First-principles data

crystal & symmetry & case & method & remark & result \\
\hline
tetragonal LaSi2Al2 & I4/mmm & lattice parameters set to LaGa2Al2 values & vdW-DF3-opt2 & - & N(E) within ~0.2 eV of E_F 0.570 states/eV per atom \\
orthorhombic RuPtAl2 & Pmmm & - & GGA-PBEsol & - & N(E) within ~0.2 eV of E_F 0.220 states/eV per atom; Fermi velocity averaged over the Fermi surface 7.475 10⁵ m/s; shear modulus (VRH average) 99.19 GPa; Hill-averaged Young's modulus 257.8 GPa; orientationally averaged unscreened plasma frequency 5.135 eV; basal-plane Drude plasma energy ħω_p 5.370 eV \\
orthorhombic HfZrTi2N4 & Pmm2 & - & HSE12+SOC & - & N(E) within ~0.2 eV of E_F 0.188 states/eV per atom \\
InCu5Sn2 & Amm2 & - & GGA-PBEsol & doubtful & N(E) within ~0.2 eV of E_F 0.236 states/eV per atom \\